fcc Cu(111) / D022 Al3V(112) junction, from bottom to top, interface supercell of 19:4 surface cells, strain no more than 2%, close-packed rows 23° off those of the crystal before / r2SCAN (remark: an idealized interface) / interlayer spacing between the lower Cu and the upper Al3V 2.19 Å / interfacial Cu-Al bond length (shortest), lower Cu and upper Al3V 2.38 Å / interfacial Cu-V bond length (shortest), lower Cu and upper Al3V 2.42 Å